At the PBEsol level, Nb$_{2}$CuSi$_{2}$(100) surface (Immm, #71) (slab thickness = 12.8 Å) shows a work function Φ of 4.3 eV.

According to LDA, WIr$_{8}$(001) surface (I4/mmm, #139) (slab thickness = 7.7 Å) has a work function Φ of 5.1 eV.

At the HSE06 level, the (110) surface of CsCl-type LuCd (Pm-3m) (7.7 Å film) shows a work function Φ of 3.9 eV.

At the r2SCAN level, the (110) surface of Sc3Rh2Ag (P4/mmm) (6.8 Å film) shows a work function Φ of 3.8 eV.

According to GAM, RhZn$_{2}$Ga(11$\bar{2}$0) surface (P6$_{3}$/mmc, #194) (slab thickness = 10.4 Å) has a work function Φ of 4.3 eV.

According to WC, a thin film exposing the (11$\bar{2}$0) face of Fe$_{3}$CoNi (around 7 angstroms thick, outermost iron swapped out for manganese) has a work function Φ of 3.6 eV.

According to HSE06, the (010) surface of Sr4Ag (Fdd2) (3.8 Å film) has a work function Φ of 2.5 eV.

According to r2SCAN, FeCo$_{4}$Ni(11$\bar{2}$0) surface (P3m1, #156) (slab thickness = 4.9 Å) has a work function Φ of 4.4 eV.

At the r2SCAN level, a thin film exposing the (001) face of YSc$_{2}$Te$_{4}$ (approximately 13 Å thick, indexed in the ordered unit cell, with Se on the outermost Te sites) shows a work function Φ of 4.5 eV.

According to HSE06, La$_{2}$In(001) surface (Pnma, #62) (slab thickness = 4.9 Å) has a work function Φ of 3.2 eV.

According to HSE06, Rh$_{4}$Pt$_{5}$Zn(110) surface (P4/mmm, #123) (slab thickness = 5.8 Å) has a work function Φ of 5.3 eV.

At the HSE06 level, the (010) surface of Sr3Mg2Au3Sn (Amm2) (13.5 Å film) shows a work function Φ of 2.8 eV.

At the optB88-vdW level, WPt$_{2}$Ni$_{2}$(001) surface (C2/m, #12) (slab thickness = 8.6 Å) shows a work function Φ of 4.9 eV.

At the LDA level, MgMnP(100) surface (P4/nmm, #129) (slab thickness = 3.7 Å) shows a work function Φ of 4.2 eV.

At the LDA level, MgCuZn$_{2}$Se$_{4}$(100) surface (I$\bar{4}$2m, #121) (slab thickness = 14.0 Å) (remark: doubtful) shows a work function Φ of 5.3 eV.

At the optB88-vdW level, a sheet of TaWO4 (Cm) (2 layers) (remark: doubtful) shows a work function Φ of 7.4 eV.